Computed values

Crystal & Symmetry & System & Functional & Remark & Result & experimental value \\
\hline
cubic INaO$_6$Ra$_2$ & No. 225 & - & PET-MAD-S 1.6 (machine-learned potential) & - & lowest zone-centre optic mode frequency (negative when imaginary) 89.15 cm^-1 & - \\
cubic AlN & No. 216 & -3% axial strain in the [110] direction & LDA & - & lowest zone-centre optic mode frequency (negative when imaginary) 668.5 cm^-1; mean electronic dielectric constant ε$_∞$ 4.529; n$_{avg}$ (long-wavelength limit, mean over directions) 2.128 & unstrained AlN (wurtzite, P63mc): refractive index 2.15 (300 K, infrared); unstrained AlN (zinc blende, F-43m): electronic permittivity 4.2 \\
tetragonal PtTa & No. 129 & (100) in-plane biaxial strain of +3% & r2SCAN & - & lowest zone-centre optic mode frequency (negative when imaginary) 103.8 cm^-1 & - \\
rhombohedral Li$_2$NaP & No. 160 & - & PBEsol & - & lowest zone-centre optic mode frequency (negative when imaginary) 117.6 cm^-1; average κ$_L$ at 300 K 2.461 W m-1 K-1; phonon thermal conductivity perpendicular to the c-axis at 300 K 2.797 W m-1 K-1; c-axis lattice thermal conductivity at 300 K 1.788 W m-1 K-1; isotopically pure lattice thermal conductivity κ$_{pure}$ at 300 K, averaged over x, y and z 2.486 W m-1 K-1 & - \\
trigonal C$_3$SiTiV & No. 156 & external pressure of 6 GPa & HISS & - & lowest zone-centre optic mode frequency (negative when imaginary) 114.5 cm^-1 & - \\
rhombohedral Ge$_2$Sr & No. 166 & - & PBEsol & - & lowest zone-centre optic mode frequency (negative when imaginary) 100.4 cm^-1 & - \\
ZnS & P3m1 & -1% biaxial strain in the (10-10) plane & HSE06 & - & lowest zone-centre optic mode frequency (negative when imaginary) 27.36 cm^-1 & - \\
2H-YCuO2 & P63/mmc & - & r2SCAN & - & lowest zone-centre optic mode frequency (negative when imaginary) 38.59 cm^-1; mean electronic dielectric constant ε$_∞$ 4.637; n$_{avg}$ (long-wavelength limit, mean over directions) 2.153; birefringence n$_∥$ − n$_⊥$ relative to the optic axis -0.156 & - \\
Ba2GaO3Br & P4/nmm & - & MACE-MPA-0+D3(BJ) (machine-learned potential) & - & lowest zone-centre optic mode frequency (negative when imaginary) 34.92 cm^-1 & - \\
CrB-type GeY & - & -3.6% axial strain in the [100] direction & HSE06 & - & lowest zone-centre optic mode frequency (negative when imaginary) 112.3 cm^-1 & - \\
tetragonal Bi$_2$Ca$_2$O$_2$Pb$_3$ & No. 115 & - & PBEsol & - & lowest zone-centre optic mode frequency (negative when imaginary) 35.41 cm^-1 & - \\
beta1-AlCu$_3$ & No. 225 & under biaxial strain of +2% in the (111) plane, other dimensions fixed & PBEsol & - & lowest zone-centre optic mode frequency (negative when imaginary) 140.8 cm^-1 & - \\
rhombohedral AsAuSi & No. 160 & +3% axial strain in the [11$\bar{2}$0] direction & r2SCAN & - & lowest zone-centre optic mode frequency (negative when imaginary) 84.82 cm^-1; mean electronic dielectric constant ε$_∞$ 10.98; n$_{avg}$ (long-wavelength limit, mean over directions) 3.314 & - \\
rhombohedral Cl$_6$PbRh & No. 166 & - & SevenNet-l3i5 (machine-learned potential) & doubtful: it relaxed to a cell whose proportions differ from the given one's by over 8% & lowest zone-centre optic mode frequency (negative when imaginary) -38.26 cm^-1 & - \\
cubic InMgPdRu & No. 216 & - & HSE06 & - & lowest zone-centre optic mode frequency (negative when imaginary) 163.9 cm^-1 & - \\
tetragonal CuHfNi & No. 107 & - & MACE-MPA-0 (machine-learned potential) & - & lowest zone-centre optic mode frequency (negative when imaginary) 149.1 cm^-1 & - \\